According to r2SCAN+rVV10, triclinic C22H34Al2N2 [No. 2] has a mean Bader charge on nitrogen atoms of -1.43 e, a mean Bader charge on hydrogen atoms of 0.02 e, a mean Bader charge on aluminum atoms of 2.39 e and a mean Bader charge on carbon atoms of -0.12 e. At the r2SCAN+U+rVV10 level, triclinic CuAg6Cl8 [No. 2] shows a mean Bader charge on silver atoms of 0.62 e, a mean Bader charge on copper atoms of 0.94 e and a mean Bader charge on chlorine atoms of -0.58 e. According to r2SCAN+rVV10, Cs3CeY3Se8 [R-3m] has a mean Bader charge on cesium atoms of 0.79 e, a mean Bader charge on cerium atoms of 1.86 e, a mean Bader charge on yttrium atoms of 1.97 e and a mean Bader charge on selenium atoms of -1.27 e. According to r²SCAN, orthorhombic CuTi4N2 [No. 63] has a mean Bader charge on titanium atoms of 1.38 e, a mean Bader charge on copper atoms of -1.70 e and a mean Bader charge on nitrogen atoms of -1.91 e. According to r²SCAN, Sc3HfSi8 [Pmm2] has a mean Bader charge on scandium atoms of 1.47 e, a mean Bader charge on hafnium atoms of 1.48 e and a mean Bader charge on silicon atoms of -0.74 e. According to r²SCAN, tetragonal IrMoTa2 [No. 123] has a mean Bader charge on tantalum atoms of 1.12 e, a mean Bader charge on molybdenum atoms of -0.37 e and a mean Bader charge on iridium atoms of -1.87 e. At the r²SCAN level, monoclinic BiCaSr2O6 [No. 14] shows a mean Bader charge on strontium atoms of 1.63 e, a mean Bader charge on calcium atoms of 1.58 e, a mean Bader charge on bismuth atoms of 2.60 e and a mean Bader charge on oxygen atoms of -1.24 e. At the r²SCAN level, tetragonal La4Ge2Sb [No. 122] shows a mean Bader charge on lanthanum atoms of 1.37 e, a mean Bader charge on germanium atoms of -1.89 e and a mean Bader charge on antimony atoms of -1.71 e. At the r²SCAN level, HfAu4Zn2 [R-3m] shows a mean Bader charge on hafnium atoms of 1.87 e, a mean Bader charge on gold atoms of -0.69 e and a mean Bader charge on zinc atoms of 0.44 e. According to r2SCAN+rVV10, C6H8MnO4 [C2/c] has a mean Bader charge on manganese atoms of 1.58 e, a mean Bader charge on hydrogen atoms of 0.03 e, a mean Bader charge on carbon atoms of 0.57 e and a mean Bader charge on oxygen atoms of -1.30 e. According to r²SCAN, Hf2Zn [I4/mmm] has a mean Bader charge on zinc atoms of -1.15 e. At the r²SCAN level, rhombohedral SnPtRu2Sc4 [No. 166] shows a mean Bader charge on scandium atoms of 1.54 e, a mean Bader charge on ruthenium atoms of -1.52 e, a mean Bader charge on platinum atoms of -2.02 e and a mean Bader charge on tin atoms of -1.10 e. At the r2SCAN+rVV10 level, monoclinic UCaBa2S6 [No. 14] shows a mean Bader charge on barium atoms of 1.53 e, a mean Bader charge on calcium atoms of 1.50 e, a mean Bader charge on uranium atoms of 2.20 e and a mean Bader charge on sulfur atoms of -1.13 e. At the r²SCAN level, monoclinic Co19Si8B4 [No. 5] shows a mean Bader charge on cobalt atoms of -0.14 e, a mean Bader charge on silicon atoms of 0.47 e and a mean Bader charge on boron atoms of -0.29 e. At the r²SCAN level, monoclinic Hg2Te2O7 [No. 15] shows a mean Bader charge on mercury atoms of 1.16 e, a mean Bader charge on tellurium atoms of 2.93 e and a mean Bader charge on oxygen atoms of -1.17 e. At the r2SCAN+rVV10 level, orthorhombic AlAc3S6 [No. 36] shows a mean Bader charge on aluminum atoms of 2.34 e, a mean Bader charge on actinium atoms of 2.11 e and a mean Bader charge on sulfur atoms of -1.44 e. According to r²SCAN, monoclinic ZrSc2Ca3As6 [No. 12] has a mean Bader charge on calcium atoms of 1.42 e, a mean Bader charge on scandium atoms of 1.68 e, a mean Bader charge on zirconium atoms of 1.83 e and a mean Bader charge on arsenic atoms of -1.57 e. According to r2SCAN+rVV10, rhombohedral MgRb4As2 [No. 166] has a mean Bader charge on rubidium atoms of 0.72 e, a mean Bader charge on magnesium atoms of 1.29 e and a mean Bader charge on arsenic atoms of -2.09 e. At the r2SCAN+U level, tetragonal Fe2Ba3O7 [No. 139] shows a mean Bader charge on barium atoms of 1.56 e, a mean Bader charge on iron atoms of 1.92 e and a mean Bader charge on oxygen atoms of -1.22 e. According to r²SCAN, Zr4IrAu [P4/mmm] has a mean Bader charge on zirconium atoms of 0.86 e, a mean Bader charge on iridium atoms of -1.96 e and a mean Bader charge on gold atoms of -1.49 e. At the r2SCAN+rVV10 level, monoclinic Pr2(C2O4)3·6H2O [No. 14] shows a mean Bader charge on praseodymium atoms of 2.37 e, a mean Bader charge on hydrogen atoms of 0.64 e, a mean Bader charge on carbon atoms of 1.75 e and a mean Bader charge on oxygen atoms of -1.27 e. According to r²SCAN, monoclinic WLa2SrO7 [No. 14] has a mean Bader charge on strontium atoms of 1.64 e, a mean Bader charge on lanthanum atoms of 2.17 e, a mean Bader charge on tungsten atoms of 3.09 e and a mean Bader charge on oxygen atoms of -1.30 e. According to r²SCAN, ScMn6Ge6 [P6/mmm] has a mean Bader charge on scandium atoms of 1.56 e, a mean Bader charge on manganese atoms of 0.26 e and a mean Bader charge on germanium atoms of -0.52 e. At the r²SCAN level, tetragonal SnPt9Zr2 [No. 123] shows a mean Bader charge on zirconium atoms of 1.97 e, a mean Bader charge on platinum atoms of -0.57 e and a mean Bader charge on tin atoms of 1.18 e.